HSE06 predicts that a (10$\bar{1}$4)-oriented surface of CrF$_6$In (space group R$\bar{3}$) (top layer F, then F and InCrF$_2$, from the bulk band edges) has a valence band maximum below the vacuum level of 10.25 eV.